Computed values

BaAl2HfO6 [P4/mmm]; TASK; average electron effective mass 0.64 mₑ
C₂₀H₁₇ClN₂O₄ [No. 1]; MVS (remark: doubtful); average electron effective mass 6.45 mₑ
MgGeAl₂In₂O₈ [No. 8]; r2SCAN meta-GGA; average electron effective mass 1.17 mₑ
Cs₂Cu₂HfTe₄ [No. 21]; r2SCAN meta-GGA (remark: doubtful); average electron effective mass 0.69 mₑ
CsScS2 [R-3m]; DFT (PBEsol); average electron effective mass 0.49 mₑ
CsBrF6 [R-3m]; rSCAN (remark: doubtful); average electron effective mass 2.08 mₑ
CaSe₂ [No. 33]; r2SCAN meta-GGA; average electron effective mass 0.54 mₑ
HfPtO₄ [No. 12]; r²SCAN+D3(BJ) (remark: doubtful); average electron effective mass 3.54 mₑ
Mo₂S₂SeTe [No. 156], (0001)-plane biaxial strain: -1%; DFT-LDA; average electron effective mass 0.56 mₑ
NaMg₄PAs₂ [No. 123]; OFR2; average electron effective mass 0.40 mₑ
GaSeF [No. 186]; HSE12; average electron effective mass 0.10 mₑ
KPbF₃ [No. 221]; PBEsol+SOC; average electron effective mass 0.39 mₑ
Fr₂AsOF₅ [No. 107], ε_[110] = -2.4%, uniaxial; r2SCAN meta-GGA; average electron effective mass 0.66 mₑ
C₄Cl₃CoO₄Si [No. 146], ε_[112̄0] = -0.75%, uniaxial; vdW-DF-cx (remark: doubtful); average electron effective mass 7.73 mₑ
M-type LuTaO₄ [No. 15], (100)-plane biaxial strain: -1%; r2SCAN meta-GGA (remark: doubtful); average electron effective mass 1.62 mₑ
Na₂AgTlF₆ [No. 146], external pressure of 5 GPa; HSE06 hybrid DFT; average electron effective mass 0.60 mₑ
LuBiO₄ [No. 14]; DFT (PBEsol); average electron effective mass 0.26 mₑ
C₂₄H₂₈N₂O₄ [No. 15], external pressure of 3 GPa; r²SCAN+rVV10; average electron effective mass 1.29 mₑ
SnTiO₃ [No. 38]; DFT (PBEsol); average electron effective mass 0.96 mₑ
HgTa2O6 [P42/mnm]; DFT (PBEsol); average electron effective mass 1.02 mₑ
SiO₂ [No. 1], under uniaxial strain of +2% in the [100] direction, other dimensions fixed; HSE06 hybrid DFT; average electron effective mass 0.58 mₑ; vs observed: SiO2 (amorphous): electron mass 0.5 m_e (film, tunnelling effective mass, thermally grown thin oxide, Fowler-Nordheim tunnelling)
LiAuCl₂ [No. 166]; r2SCAN meta-GGA; average electron effective mass 0.59 mₑ
MgZn₃S₂Se₂ [No. 35]; r2SCAN meta-GGA; average electron effective mass 0.18 mₑ
Cd2HgZnS4 [Pm], +3% biaxial strain in the (001) plane; DFT (PBEsol); average electron effective mass 0.09 mₑ